Simulation summary

Compound	Symmetry	Functional	Remark	Formation energy referenced to the Fm3̄m phases of Ba₂TiSnO₆ and Sr₂TiSnO₆ [meV/atom]
BaSrTiSnO₆	F4̄3m	r2SCAN	doubtful: the cell and its end members may not have kept one structure	5.371